| Crystal | Space group | Case | experiment | Method | Remark | Work function [eV] |
|---|---|---|---|---|---|---|
| Ti2VC3 | No. 71 | (001) surface, film 18.0 angstroms in thickness | - | rev-vdW-DF2 | - | 3.92 |
| TiMo | No. 65 | (100) surface, film 6.3 angstroms in thickness | - | LDA | - | 3.91 |
| MoMn | No. 65 | (010) surface, film 8.5 angstroms in thickness | - | PBEsol | - | 4.72 |
| VSnS4 | No. 12 | 2D sheet, number of layers: 1 | - | PBE+D3(BJ) | - | 5.96 |
| HfTa2C3 | No. 71 | (010) surface, film 4.5 angstroms in thickness | - | r2SCAN | - | 3.04 |
| Fe5Co | No. 65 | (010) surface, film 17.9 angstroms in thickness | - | PBEsol | - | 4.96 |
| IrCoGeSi | No. 4 | (001) surface, film 14.1 angstroms in thickness | - | r2SCAN | - | 4.73 |
| CaAg | - | slab model of the (001) surface, ca. 14 Å thick, outermost silver exchanged for gallium | - | PBEsol+D3(BJ) | - | 3.23 |
| rutile WO2 | No. 136 | (100) surface, film 7.5 angstroms in thickness | WO2 (P21/c): work function = 4.95 eV | WC | - | 5.87 |
| AgIn | No. 156 | (11-20) surface, film 6.5 angstroms in thickness | - | optB88-vdW | - | 4.29 |
| LaSe | - | slab model of the (001) surface, ca. 9 Å thick, outermost lanthanum exchanged for lutetium | - | BLYP | - | 2.84 |
| alpha-MoSi2 | I4/mmm | (001) surface, 7.8 Å film | MoSi2 (I4/mmm): work function = 4.73 eV | vdW-DF-cx | - | 4.57 |
| CoNiAl2 | - | (110) film, about 10 Å thick | - | r2SCAN | doubtful | 4.83 |
| Mo6C5 | C2/m | (110) surface, 13.2 Å film | - | LDA | - | 4.04 |
| WIrO4 | No. 65 | (010) surface, film 6.7 angstroms in thickness | - | PBEsol | - | 5.56 |
| MoCrC2 | No. 164 | (10-10) surface, film 4.9 angstroms in thickness | - | PBEsol | doubtful | 4.64 |